Simulation summary

We ran r²SCAN+U on Ni3Zn2Cd3Mg13O21 [Cm, No. 8] and found that its calculated density is 5.21 g/cm3 and its formation energy with respect to competing phases is 47 meV atom⁻¹.

We ran DFT (r2SCAN) on Au2VN [P3m1, No. 156] and found that its calculated density is 14.44 g/cm3, its formation energy with respect to competing phases is 145 meV atom⁻¹, its cohesive energy of the solid is 4.61 eV/atom and its total DOS at the Fermi energy is 0.25 per eV per atom.

We ran DFT (r2SCAN) on SrSO4 [I-42m] and found that its calculated density is 3.56 g/cm3 and its cohesive energy of the solid is 5.09 eV/atom. Experimentally, SrSO4 (celestite, Pnma) has a density of 4 g/cm³ (specific gravity).

When AuPdZrYBa [I4/mmm, No. 139] is calculated with DFT (r2SCAN), the calculated density is 6.95 g/cm3, the formation energy with respect to competing phases is 42 meV atom⁻¹, the cohesive energy of the solid is 4.52 eV/atom and the total DOS at the Fermi energy is 0.65 per eV per atom.